Relaxed structures from a DFT study of one triplet O2 molecule in amorphous La2Si2O7

They can include metastable forms, forms that only their symmetry keeps from distorting, and reference structures, such as a clean host or a free molecule. Many lattices were held, and may come from another functional. Learned potentials proposed many of the starting structures, and made any amorphous part.

A cell of the film with one added O2 (20 La, 72 O and 20 Si atoms, net moment 2 μB), relaxed in r2SCAN+rVV10:
112
Lattice="11.8146 0.2902 0.0813 0.3112 12.132 0.1225 0.0809 0.1179 11.0929" pbc="T T T"
O 2.618 10.705 0.147
Si 0.61 2.579 0.201
O 6.622 8.274 0.456
O 3.973 8.434 0.539
La 8.557 6.937 0.554
O 10.944 11.377 0.611
Si 5.281 7.398 0.695
O 9.521 9.196 0.74
O 11.187 2.046 0.905
La 3.622 3.145 1.087
Si 3.662 9.956 1.128
O 7.943 11.964 1.32
Si 7.233 3.367 1.45
O 1.201 3.538 1.356
La 0.835 5.832 1.411
O 5.01 10.789 1.393
O 7.494 4.969 1.692
La 0.966 11.903 1.784
O 8.602 2.634 1.909
O 5.877 2.797 2.174
O 3.203 5.251 2.259
O 5.295 6.943 2.274
La 5.787 0.381 2.623
O 1.157 7.652 2.563
O 2.848 9.723 2.554
La 9.638 10.741 2.722
O 3.456 1.203 2.819
O 8.372 7.689 2.915
O 10.254 0.549 2.979
O 10.978 5.483 3.122
O 7.135 10.127 3.129
Si 4.235 6.07 3.175
O 12.087 10.365 3.249
Si 1.476 9.007 3.298
La 10.593 2.684 3.371
O 0.926 1.347 3.471
Si 7.594 8.784 3.854
Si 2.396 0.933 4.048
O 5.192 4.986 4.028
La 7.625 5.736 4.016
O 7.743 1.559 4.278
O 3.68 7.106 4.251
La 4.484 9.454 4.531
O 8.119 2.653 4.716
Si 10.931 5.822 4.719
O 6.484 7.996 4.696
O 2.712 11.54 4.719
O 1.961 8.885 4.841
O 8.833 9.357 4.875
O 5.618 11.635 4.884
O 10.683 7.44 5.059
O 9.578 5.016 5.209
O 2.635 1.916 5.364
O 0.52 5.181 5.393
O 5.019 2.822 5.619
Si 5.246 4.436 5.588
Si 9.704 8.414 5.901
O 6.768 4.739 6.038
O 10.706 2.697 6.226
La 2.463 6.874 6.266
O 7.184 0.609 6.376
Si 3.861 2.043 6.441
La 1.123 10.506 6.367
Si 6.105 11.972 6.376
O 4.165 5.149 6.53
O 11.001 12.143 6.567
O 8.68 7.44 6.736
O 4.252 9.001 6.832
O 10.447 9.381 6.936
O 4.518 0.619 6.977
La 0.912 3.53 7.092
Si 10.873 1.421 7.244
O 6.425 10.534 7.165
La 8.611 3.793 7.466
O 1.262 8.38 7.554
La 9.014 11.407 7.602
O 3.149 2.646 7.741
O 0.501 1.285 7.887
Si 5.455 9.362 7.863
O 1.428 5.531 8.14
O 6.436 8.055 8.074
O 10.63 5.078 8.23
Si 7.909 7.344 8.192
O 2.299 10.972 8.235
O 9.577 1.441 8.252
O 6.357 3.094 8.527
O 7.649 5.796 8.555
O 3.502 6.874 8.703
La 11.3 7.574 8.684
La 5.32 5.262 8.789
La 2.841 0.619 9.134
O 8.851 8.019 9.317
O 5.005 9.969 9.287
Si 2.385 5.894 9.418
La 2.526 9.064 9.447
O 7.005 0.686 9.6
Si 6.226 2.099 9.803
Si 10.609 4.631 9.806
O 9.339 10.976 9.851
O 0.237 3.535 9.964
O 9.376 3.64 9.959
O 11.648 9.478 10.017
O 3.1 4.667 10.172
O 1.454 6.88 10.328
O 4.72 1.866 10.388
O 10.64 5.96 10.767
Si 10.473 10.242 10.792
La 9.18 1.388 10.911
O 5.404 6.234 10.858
La 7.059 10.62 10.886
O 1.881 1.631 11.024
O 7.052 2.955 10.99

A cell of the film with one added O2 (20 La, 72 O and 20 Si atoms, net moment 2 μB), relaxed in r2SCAN+rVV10:
112
Lattice="11.8146 0.2902 0.0813 0.3112 12.132 0.1225 0.0809 0.1179 11.0929" pbc="T T T"
O 7.1 2.508 0.137
Si 0.493 2.576 0.066
O 4.025 8.727 0.278
La 8.491 6.803 0.373
O 6.572 8.209 0.358
Si 5.14 7.498 0.625
O 10.954 11.247 0.665
O 11.119 1.979 0.77
O 9.979 8.816 0.777
Si 3.665 10.196 0.99
La 3.384 3.197 1.076
O 0.988 3.671 1.144
O 5.006 11.048 1.189
O 7.995 11.751 1.419
O 7.395 4.845 1.496
La 0.587 5.919 1.519
Si 6.996 3.274 1.594
La 0.891 12.078 1.949
O 5.493 2.887 2.061
O 4.941 7.263 2.24
O 3.088 5.241 2.316
O 1.598 7.713 2.412
O 2.987 9.927 2.449
La 5.858 0.468 2.578
O 3.025 1.298 2.591
O 8.287 7.518 2.597
O 7.981 2.551 2.667
La 9.694 10.48 2.672
O 0.33 9.954 2.945
O 10.198 0.373 3.148
O 10.653 5.7 3.137
Si 4.123 6.138 3.143
Si 1.684 9.108 3.169
O 6.928 9.87 3.195
Si 7.581 8.488 3.675
La 7.786 5.45 3.756
O 5.277 5.194 3.917
Si 2.877 0.523 4.007
O 1.731 11.965 4.192
O 3.602 7.048 4.346
La 4.763 9.281 4.282
O 4.478 11.659 4.275
O 6.58 7.604 4.543
O 11.784 8.035 4.543
O 6.906 0.456 4.639
La 9.185 1.708 4.577
O 8.912 8.964 4.613
Si 10.653 5.259 4.688
O 2.235 9.181 4.716
O 9.478 4.125 4.883
O 4.705 3.147 5.305
O 0.226 4.545 5.274
O 0.596 7.053 5.266
O 2.829 1.432 5.384
Si 5.325 4.63 5.476
O 9.88 6.564 5.488
O 6.903 4.506 5.8
Si 9.374 8.063 5.9
Si 6.55 0.385 6.218
Si 3.992 2.103 6.289
La 1.255 10.687 6.26
La 2.924 7.235 6.509
O 4.536 5.426 6.626
O 10.973 12.148 6.579
O 5.126 1.004 6.725
O 4.643 9.236 6.732
O 7.91 1.023 6.837
O 8.062 7.739 6.78
O 10.347 9.001 6.774
O 10.434 2.596 6.896
O 6.77 10.932 6.901
La 0.866 3.504 7.206
La 8.477 3.887 7.538
O 1.298 8.547 7.49
Si 10.967 1.216 7.576
O 3.265 2.679 7.597
O 0.731 1.149 7.755
Si 5.64 9.985 7.759
La 9.255 11.055 7.849
O 1.473 5.679 7.989
O 2.438 10.98 8.125
O 10.515 5.191 8.231
Si 7.687 7.64 8.349
La 11.308 7.543 8.537
O 6.654 8.923 8.553
O 6.549 3.161 8.718
O 7.175 6.159 8.708
O 10.111 0.708 8.844
O 3.455 7.027 8.882
La 5.086 5.042 8.997
O 5.05 10.83 9.001
La 2.973 0.644 9.102
O 8.983 7.963 9.264
Si 2.264 6.009 9.408
La 2.266 9.221 9.518
O 7.013 0.644 9.645
O 11.583 9.661 9.707
O 9.273 3.575 9.839
O 11.927 3.71 9.829
Si 10.513 4.583 9.757
Si 6.309 2.071 9.903
O 2.897 4.689 10.06
O 9.175 10.708 10.103
O 4.744 2.073 10.32
O 1.25 6.912 10.302
O 10.596 5.804 10.822
Si 10.526 10.103 10.836
La 6.86 10.607 10.785
O 1.847 1.725 10.904
La 9.203 1.171 11.001
O 5.118 6.219 10.982
O 2.626 11.022 11.164

A cell of the film with one added O2 (20 La, 72 O and 20 Si atoms, net moment 2 μB), relaxed in r2SCAN+rVV10:
112
Lattice="11.8146 0.2902 0.0813 0.3112 12.132 0.1225 0.0809 0.1179 11.0929" pbc="T T T"
Si 0.488 2.596 0.073
O 7.103 2.488 0.172
La 8.442 6.817 0.348
O 6.519 8.229 0.291
O 3.96 8.728 0.301
Si 5.101 7.512 0.608
O 10.939 11.234 0.695
O 11.118 1.994 0.78
O 9.91 8.831 0.822
Si 3.624 10.206 1.007
La 3.367 3.246 1.073
O 0.98 3.708 1.135
O 4.992 11.004 1.246
O 7.339 4.889 1.444
O 7.95 11.805 1.423
La 0.523 5.944 1.518
Si 6.977 3.317 1.59
La 0.849 12.085 1.976
O 5.475 2.927 2.056
O 4.959 7.289 2.231
O 3.068 5.303 2.319
O 1.498 7.796 2.361
O 2.894 9.982 2.449
La 5.805 0.525 2.561
O 3.034 1.351 2.618
O 8.247 7.454 2.598
O 7.964 2.702 2.728
La 9.632 10.529 2.704
O 10.165 0.439 3.123
O 10.614 5.589 3.134
Si 4.126 6.178 3.138
Si 1.615 9.144 3.197
O 6.985 9.85 3.186
O 12.053 10.264 3.163
La 7.756 5.406 3.741
Si 7.591 8.451 3.686
O 5.255 5.212 3.915
Si 2.864 0.548 4.017
La 4.774 9.315 4.227
O 1.717 11.99 4.187
O 3.646 7.12 4.336
O 4.471 11.686 4.266
O 1.129 6.37 4.396
O 6.919 0.506 4.599
La 9.187 1.758 4.59
O 6.57 7.619 4.577
O 8.948 8.909 4.592
Si 10.658 5.21 4.702
O 2.22 9.2 4.723
O 9.394 4.196 4.996
O 0.65 7.205 5.183
O 4.597 3.19 5.286
O 0.176 4.309 5.253
O 2.805 1.402 5.428
Si 5.277 4.644 5.474
O 10.16 6.635 5.469
O 6.844 4.475 5.814
Si 9.479 8.05 5.876
Si 6.562 0.431 6.178
Si 3.97 2.115 6.297
La 1.246 10.706 6.273
La 2.956 7.312 6.523
O 4.504 5.461 6.622
O 10.955 12.154 6.578
O 5.149 1.055 6.694
O 4.663 9.276 6.685
O 7.915 1.069 6.812
O 8.213 7.547 6.757
O 10.357 9.066 6.762
O 6.783 10.977 6.841
O 10.412 2.595 6.926
La 0.865 3.489 7.234
La 8.45 3.88 7.545
O 1.286 8.567 7.505
Si 10.953 1.212 7.582
O 3.266 2.671 7.626
Si 5.678 10.01 7.704
O 0.719 1.129 7.761
La 9.231 11.067 7.857
O 1.473 5.695 7.952
O 2.447 10.97 8.149
O 10.49 5.198 8.243
Si 7.742 7.627 8.306
O 6.748 8.946 8.412
La 11.302 7.54 8.505
O 7.173 6.189 8.746
O 6.512 3.18 8.765
O 10.109 0.689 8.853
O 3.433 7.053 8.89
La 5.081 5.078 8.983
O 5.108 10.825 8.975
La 2.966 0.639 9.12
O 9.006 7.985 9.252
Si 2.248 6.008 9.385
O 7.04 0.661 9.63
La 2.207 9.223 9.554
O 9.258 3.563 9.843
O 11.907 3.723 9.838
Si 10.486 4.587 9.767
O 11.554 9.626 9.757
Si 6.304 2.066 9.93
O 2.892 4.682 10.017
O 9.159 10.717 10.122
O 1.217 6.881 10.288
O 4.751 2.001 10.38
O 10.553 5.799 10.842
La 6.846 10.638 10.793
O 1.847 1.755 10.91
Si 10.491 10.091 10.87
La 9.208 1.177 10.997
O 5.057 6.224 10.987
O 2.628 11.057 11.153

A cell of the film (20 La, 70 O and 20 Si atoms), relaxed in r2SCAN+rVV10:
110
Lattice="11.8146 0.2902 0.0813 0.3112 12.132 0.1225 0.0809 0.1179 11.0929" pbc="T T T"
Si 0.504 2.497 0.078
O 7.092 2.502 0.23
O 3.966 8.591 0.248
O 6.595 8.288 0.325
La 8.508 6.869 0.518
Si 5.199 7.489 0.555
O 10.922 11.247 0.685
O 11.146 1.899 0.815
O 10.006 8.806 0.766
La 3.414 3.107 1.032
Si 3.561 10.023 1.008
O 1.039 3.546 1.183
O 4.922 10.826 1.297
O 7.887 11.739 1.425
La 0.612 5.814 1.458
O 7.342 4.911 1.555
Si 6.985 3.324 1.675
La 0.875 11.946 1.944
O 5.502 2.835 2.13
O 3.182 5.216 2.187
O 5.064 7.202 2.164
O 2.798 9.688 2.428
La 5.693 0.369 2.597
O 2.949 1.174 2.58
La 9.597 10.425 2.64
O 1.3 7.476 2.71
O 8.062 2.777 2.78
O 8.342 7.679 2.775
Si 4.206 6.099 3.042
O 11.998 10.146 3.104
O 10.074 0.339 3.173
O 10.703 5.773 3.187
Si 1.496 8.945 3.246
O 6.849 9.897 3.411
O 5.353 5.181 3.831
La 7.902 5.492 3.853
Si 7.584 8.562 3.91
Si 2.771 0.442 4.029
O 3.622 7.018 4.219
O 1.643 11.847 4.213
O 4.375 11.592 4.322
La 4.662 9.189 4.37
O 6.819 0.592 4.603
La 9.142 1.698 4.575
Si 10.941 5.746 4.788
O 6.658 7.589 4.762
O 2.038 8.997 4.789
O 8.913 9.174 4.785
O 4.582 3.143 5.191
O 2.7 1.44 5.339
O 0.579 4.993 5.289
Si 5.284 4.593 5.371
O 9.657 4.891 5.367
O 10.849 7.332 5.378
O 6.85 4.394 5.756
Si 9.765 8.397 5.938
La 2.329 6.802 6.128
Si 6.45 0.529 6.176
Si 3.859 2.147 6.22
La 0.975 10.514 6.26
O 4.414 5.426 6.434
O 10.841 12.263 6.543
O 5.003 1.075 6.703
O 4.674 9.267 6.692
O 7.786 1.217 6.799
O 10.394 2.666 6.82
O 8.733 7.518 6.826
O 10.458 9.486 6.888
O 6.728 11.083 6.86
La 0.747 3.506 7.176
O 1.236 8.365 7.417
Si 10.896 1.284 7.544
O 3.14 2.725 7.535
La 8.434 3.967 7.57
Si 5.718 9.979 7.661
O 0.652 1.187 7.764
La 9.081 11.271 7.893
O 2.353 10.96 7.999
O 1.302 5.55 8.09
Si 7.859 7.586 8.215
O 6.924 8.955 8.216
O 10.473 5.188 8.308
O 7.17 6.147 8.354
O 3.358 6.907 8.638
La 11.26 7.554 8.664
O 10.034 0.844 8.835
O 6.457 3.216 8.831
La 5.064 5.164 8.786
La 2.902 0.6 9.009
O 5.094 10.677 8.987
La 2.453 9.124 9.292
Si 2.243 5.947 9.383
O 8.945 7.827 9.389
O 7.112 0.692 9.621
Si 10.485 4.571 9.826
O 11.683 9.652 9.764
O 9.238 3.575 9.911
O 11.892 3.685 9.89
Si 6.312 2.069 9.967
O 2.948 4.68 10.07
O 9.193 10.675 10.101
O 1.31 6.912 10.305
O 4.77 1.817 10.404
O 1.844 1.655 10.834
O 5.255 6.282 10.793
Si 10.564 10.098 10.825
La 6.821 10.67 10.793
O 10.586 5.793 10.895
La 9.198 1.196 11.043
O 2.596 10.89 11.131

A cell of the film with one added O2 (20 La, 72 O and 20 Si atoms, net moment 2 μB), relaxed in r2SCAN+rVV10:
112
Lattice="11.5944 0.433 0.0442 0.4232 11.7853 0.2698 0.0379 0.2659 11.5464" pbc="T T T"
O 1.775 0.675 0.112
O 2.527 7.465 0.193
Si 10.653 8.461 0.347
O 5.306 1.51 0.401
O 9.479 9.647 0.46
La 7.87 1.873 0.574
O 5.077 6.185 0.69
Si 4.406 2.779 0.79
Si 0.242 3.852 0.878
O 10.343 4.881 1.052
Si 6.156 4.99 1.137
Si 9.998 11.1 1.207
O 1.436 4.898 1.285
Si 1.723 1.407 1.523
O 3.093 2.328 1.703
La 6.954 9.897 1.72
O 0.509 2.48 1.816
O 5.179 3.828 1.811
O 10.902 7.747 1.764
O 4.442 10.686 1.928
O 8.584 11.546 1.938
O 7.082 5.692 2.248
O 11.103 10.774 2.289
O 8.445 2.971 2.406
La 1.675 7.095 2.447
O 1.668 0.355 2.717
La 9.524 6.158 2.959
O 6.077 0.548 3.111
O 8.042 8.334 3.108
O 4.952 0.976 3.336
O 3.523 8.415 3.293
Si 4.223 9.862 3.284
O 3.316 5.758 3.693
La 2.489 3.75 3.78
La 5.392 6.693 3.806
O 5.711 9.497 3.837
Si 8.464 3.082 3.999
O 0.238 5.147 4.014
O 0.888 8.408 4.101
O 8.842 4.557 4.547
La 10.777 10.14 4.451
Si 2.27 11.797 4.546
O 6.963 2.658 4.604
O 3.504 10.688 4.557
O 9.398 1.942 4.717
Si 8.141 8.525 4.745
O 4.302 3.022 5.019
O 2.083 1.373 5.119
O 9.532 7.758 5.098
O 0.945 11.172 5.181
O 6.076 5.037 5.302
O 8.134 10.077 5.278
Si 5.786 3.468 5.453
O 6.934 7.698 5.483
Si 0.305 5.268 5.634
La 2.295 8.487 5.866
La 7.692 0.685 6.092
O 1.349 3.993 6.079
La 11.231 1.864 6.16
O 1.092 6.558 6.187
La 5.678 9.771 6.336
O 5.856 11.955 6.298
O 10.573 5.502 6.575
La 8.14 5.819 6.639
O 10.335 11.559 6.709
O 11.852 9.46 6.896
La 3.783 1.405 6.95
O 5.993 2.834 6.959
O 4.273 7.691 7.011
O 3.18 10.477 7.392
Si 1.634 3.808 7.746
O 9.466 2.047 7.805
Si 11.121 10.615 7.755
O 0.789 2.429 7.98
O 3.225 3.603 8.06
O 5.975 5.878 8.063
La 11.212 7.431 8.131
Si 5.269 7.314 8.239
O 6.287 8.6 8.321
O 0.715 11.138 8.425
O 7.674 11.358 8.445
O 8.913 7.031 8.52
O 8.02 4.242 8.556
O 1.087 5.052 8.6
Si 2.351 10.892 8.699
O 10.264 9.824 8.835
O 2.436 0.506 9.024
Si 8.702 2.835 8.953
O 5.081 0.981 9.064
La 5.551 3.827 9.065
O 1.484 7.586 9.414
O 7.414 1.911 9.528
La 8.211 9.167 9.611
Si 7.011 12.243 9.614
O 4.617 7.195 9.791
O 2.566 9.908 10.028
La 0.104 1.485 10.082
O 9.54 3.179 10.301
La 2.382 5.529 10.532
La 8.897 5.677 10.51
Si 1.777 8.588 10.632
O 10.168 7.7 10.767
O 0.65 3.654 10.913
O 7.15 7.36 10.893
O 4.002 3.852 11.001
O 7.023 11.371 10.982
Si 5.545 7.615 11.127
La 4.338 11.571 11.192
O 0.411 9.133 11.339
O 9.924 0.738 11.402
O 6.929 4.515 11.424
O 5.402 9.151 11.582

A cell of the film with one added O2 (20 La, 72 O and 20 Si atoms, net moment 2 μB), relaxed in r2SCAN+rVV10:
112
Lattice="11.5944 0.433 0.0442 0.4232 11.7853 0.2698 0.0379 0.2659 11.5464" pbc="T T T"
O 1.825 0.846 0.1
Si 10.63 8.477 0.34
O 5.315 1.528 0.416
O 9.449 9.661 0.488
La 7.835 1.917 0.581
O 5.048 6.21 0.697
Si 4.436 2.813 0.804
Si 0.232 3.896 0.877
O 2.104 10.179 0.93
O 10.338 4.929 1.053
Si 6.161 5.038 1.116
Si 9.889 11.13 1.24
O 1.438 4.933 1.259
Si 1.757 1.515 1.538
O 3.136 2.403 1.749
La 6.949 9.802 1.68
O 0.526 2.555 1.848
O 5.232 3.856 1.811
O 10.947 7.793 1.757
O 8.433 11.566 1.903
O 1.759 9.814 2.048
O 4.599 10.738 1.988
O 7.108 5.742 2.207
O 8.519 2.982 2.389
La 1.731 7.069 2.449
O 10.936 10.844 2.385
O 1.712 0.452 2.722
La 9.551 6.179 2.966
O 8.089 8.326 3.149
O 3.619 8.428 3.316
Si 4.316 9.892 3.324
O 3.336 5.756 3.725
La 2.499 3.743 3.819
La 5.422 6.675 3.827
O 5.79 9.512 3.891
Si 8.475 3.085 3.981
O 0.243 5.132 4.014
O 0.905 8.345 4.119
O 6.958 2.608 4.517
O 8.806 4.571 4.529
La 10.781 10.074 4.51
O 3.533 10.72 4.546
Si 2.285 11.809 4.537
O 9.409 1.974 4.74
Si 8.155 8.502 4.788
O 4.313 2.954 4.992
O 0.959 11.15 5.128
O 2.063 1.366 5.154
O 9.547 7.734 5.152
O 6.074 4.983 5.281
O 8.159 10.044 5.346
Si 5.799 3.408 5.406
O 6.946 7.663 5.509
Si 0.304 5.245 5.634
La 2.317 8.466 5.862
La 7.7 0.682 6.073
O 1.346 3.968 6.08
La 11.244 1.84 6.166
O 1.089 6.534 6.193
O 5.873 11.951 6.242
La 5.707 9.77 6.361
O 10.57 5.464 6.568
La 8.132 5.771 6.64
O 10.35 11.543 6.693
La 3.795 1.37 6.926
O 6.035 2.793 6.917
O 11.877 9.453 6.897
O 4.279 7.678 7.007
O 3.199 10.521 7.359
Si 1.637 3.781 7.744
Si 11.133 10.607 7.749
O 9.488 2.018 7.835
O 0.794 2.404 7.992
O 3.232 3.576 8.043
O 5.964 5.853 8.063
La 11.195 7.408 8.1
Si 5.265 7.292 8.24
O 6.285 8.574 8.333
O 0.721 11.142 8.404
O 7.65 11.345 8.416
O 8.899 7.002 8.522
O 8.006 4.209 8.552
O 1.084 5.024 8.589
Si 2.359 10.889 8.678
O 10.261 9.81 8.811
Si 8.701 2.813 8.964
La 5.543 3.79 9.043
O 2.435 0.483 9.054
O 5.078 0.991 9.054
O 1.462 7.537 9.367
O 7.418 1.879 9.535
La 8.208 9.16 9.591
Si 6.999 12.223 9.598
O 4.599 7.179 9.784
O 2.565 9.842 9.939
La 0.092 1.499 10.094
O 9.527 3.184 10.312
La 2.379 5.52 10.511
La 8.878 5.683 10.512
Si 1.736 8.563 10.567
O 10.09 7.711 10.792
O 0.613 3.677 10.914
O 7.112 7.433 10.932
O 6.978 11.317 10.941
O 4.022 3.866 11.007
Si 5.494 7.642 11.126
La 4.349 11.586 11.213
O 11.938 9.562 11.258
O 9.879 0.754 11.443
O 6.914 4.558 11.392
O 5.281 9.166 11.584
O 2.495 7.711 11.7

A cell of the film with one added O2 (20 La, 72 O and 20 Si atoms, net moment 2 μB), relaxed in r2SCAN+rVV10:
112
Lattice="11.5944 0.433 0.0442 0.4232 11.7853 0.2698 0.0379 0.2659 11.5464" pbc="T T T"
O 1.86 0.613 0.193
O 2.459 7.455 0.225
O 5.334 1.533 0.429
Si 10.607 8.521 0.409
La 7.744 1.861 0.491
O 9.427 9.708 0.52
O 4.975 6.229 0.706
Si 4.38 2.764 0.849
Si 0.42 3.865 1
O 10.552 4.949 1.137
Si 6.048 5.036 1.181
Si 9.885 11.186 1.257
O 1.634 4.879 1.403
Si 1.763 1.335 1.609
O 3.153 2.215 1.812
O 10.891 7.796 1.814
La 6.937 9.794 1.786
O 0.606 2.474 1.905
O 5.082 3.872 1.856
O 8.412 11.58 1.94
O 4.606 10.832 2.068
O 8.376 3.013 2.25
O 7 5.74 2.264
O 10.973 10.861 2.351
La 1.692 7.169 2.521
O 1.579 0.24 2.75
La 9.538 6.108 2.979
O 7.987 8.253 3.193
O 3.574 8.517 3.226
Si 4.258 9.968 3.383
La 2.529 3.811 3.774
O 3.298 5.9 3.85
Si 8.484 2.961 3.854
La 5.394 6.767 3.936
O 0.256 5.178 4.045
O 5.72 9.546 3.991
O 0.951 8.564 4.145
O 9.379 1.696 4.394
O 6.944 2.611 4.462
O 8.976 4.38 4.47
La 10.818 10.298 4.527
O 3.442 10.724 4.64
Si 2.216 11.861 4.611
Si 8.189 8.425 4.828
O 4.338 3.059 4.931
O 2.09 1.498 5.041
O 9.526 7.549 5.132
O 6.198 5.011 5.282
O 8.287 9.992 5.298
O 0.898 11.331 5.343
Si 5.829 3.449 5.382
O 6.967 7.682 5.624
Si 0.323 5.276 5.663
La 7.603 0.61 5.818
La 2.287 8.487 5.949
O 1.504 4.14 6.099
La 10.984 2.081 6.236
O 0.953 6.643 6.23
O 5.74 11.981 6.177
La 5.689 9.789 6.468
O 10.629 5.321 6.612
La 8.208 5.621 6.641
O 8.596 2.604 6.79
La 3.744 1.494 6.873
O 5.912 2.863 6.916
O 11.779 9.533 6.903
O 10.297 11.738 6.908
O 4.335 7.604 7.019
O 3.232 10.366 7.47
Si 1.745 3.884 7.755
Si 11.121 10.693 7.826
O 1.035 2.426 7.904
O 3.337 3.738 8.103
O 6.083 5.851 8.206
La 11.171 7.45 8.182
Si 5.312 7.271 8.279
O 7.491 11.269 8.256
Si 8.659 2.67 8.393
O 6.272 8.591 8.416
O 8.866 7.034 8.52
O 0.785 11.085 8.523
O 10.118 2.079 8.667
O 1.131 5.073 8.652
O 8.204 4.168 8.827
Si 2.412 10.834 8.757
O 10.266 9.867 8.892
O 5.083 1.075 9.04
O 2.504 0.459 9.062
La 5.557 3.733 9.098
O 7.534 1.796 9.3
O 1.434 7.645 9.434
Si 6.982 12.218 9.459
La 8.195 9.287 9.614
O 4.582 7.21 9.812
La 0.328 1.385 10.013
O 10.562 4.232 10.114
O 2.592 9.902 10.124
La 2.483 5.584 10.546
La 8.625 5.898 10.513
Si 1.727 8.614 10.68
O 10.074 7.778 10.827
O 7.027 11.351 10.841
O 9.889 3.529 10.944
O 0.928 3.619 11.043
O 3.962 3.79 11.041
O 7.044 7.59 11.023
Si 5.412 7.708 11.184
La 4.399 11.574 11.257
O 6.797 4.578 11.439
O 0.369 9.182 11.383
O 9.823 0.835 11.463
O 5.188 9.224 11.666

A cell of the film with one added O2 (20 La, 72 O and 20 Si atoms, net moment 2 μB), relaxed in r2SCAN+rVV10:
112
Lattice="11.5944 0.433 0.0442 0.4232 11.7853 0.2698 0.0379 0.2659 11.5464" pbc="T T T"
O 1.824 0.55 0.216
O 2.457 7.498 0.295
O 5.298 1.497 0.432
La 7.703 1.871 0.506
Si 10.579 8.547 0.455
O 9.415 9.75 0.553
O 4.944 6.19 0.713
Si 4.35 2.737 0.835
Si 0.372 3.834 0.946
O 10.46 4.856 0.995
Si 6.019 5.007 1.21
Si 9.859 11.24 1.276
O 1.515 4.906 1.429
Si 1.709 1.322 1.605
O 3.101 2.209 1.779
O 10.855 7.794 1.848
La 6.933 9.781 1.818
O 0.545 2.455 1.888
O 5.046 3.834 1.861
O 8.377 11.6 1.963
O 4.574 10.789 2.089
O 8.401 2.994 2.259
O 6.958 5.71 2.304
O 10.959 10.924 2.36
La 1.66 7.173 2.57
O 1.546 0.252 2.773
La 9.536 6.064 2.976
O 7.991 8.22 3.214
O 3.55 8.516 3.381
Si 4.257 9.969 3.44
La 2.532 3.79 3.751
O 3.298 5.874 3.827
Si 8.504 2.928 3.86
O 0.249 5.188 4.033
La 5.384 6.741 3.99
O 5.735 9.555 4.013
O 0.906 8.61 4.153
O 9.388 1.662 4.416
O 6.963 2.583 4.456
O 9.005 4.343 4.48
La 10.807 10.382 4.536
Si 2.205 11.889 4.629
O 3.45 10.776 4.671
Si 8.203 8.377 4.848
O 4.356 3.032 4.911
O 2.069 1.534 5.045
O 9.489 7.428 5.154
O 6.217 4.973 5.317
O 8.336 9.94 5.327
Si 5.842 3.408 5.383
O 0.907 11.352 5.391
Si 0.34 5.282 5.651
O 6.962 7.666 5.652
La 7.604 0.618 5.865
La 2.277 8.532 5.94
O 1.554 4.171 6.059
O 5.778 11.931 6.141
O 0.927 6.672 6.208
La 10.979 2.127 6.266
La 5.737 9.745 6.507
O 10.664 5.271 6.6
La 8.227 5.59 6.67
La 3.767 1.416 6.839
O 8.617 2.649 6.833
O 5.947 2.77 6.895
O 11.77 9.553 6.921
O 4.321 7.598 7.034
O 10.289 11.767 6.95
O 3.228 10.373 7.497
Si 1.845 3.887 7.697
O 1.011 2.503 7.909
Si 11.109 10.704 7.852
O 3.424 3.603 7.979
O 6.045 5.806 8.209
La 11.185 7.467 8.188
Si 5.289 7.233 8.296
O 7.453 11.193 8.259
Si 8.639 2.638 8.443
O 6.272 8.534 8.448
O 8.87 7.017 8.544
O 1.4 5.153 8.582
O 0.771 11.09 8.552
O 10.101 2.061 8.73
Si 2.395 10.836 8.78
O 8.142 4.1 8.946
O 10.256 9.859 8.905
O 5.061 1.008 9.039
O 2.484 0.465 9.078
La 5.552 3.679 9.086
O 10.705 5 9.225
O 7.516 1.714 9.287
O 1.374 7.632 9.53
Si 6.954 12.148 9.466
La 8.192 9.24 9.642
O 4.562 7.189 9.833
La 0.376 1.434 10.019
O 10.499 4.106 10.075
O 2.573 9.895 10.142
La 2.485 5.601 10.64
La 8.638 5.878 10.596
Si 1.702 8.629 10.742
O 10.027 7.812 10.876
O 7.002 11.296 10.854
O 0.986 3.598 11.048
O 3.972 3.779 11.024
O 7.031 7.549 11.057
Si 5.4 7.678 11.205
La 4.377 11.532 11.285
O 9.773 0.92 11.505
O 6.8 4.548 11.488
O 11.944 9.638 11.491
O 5.179 9.19 11.7
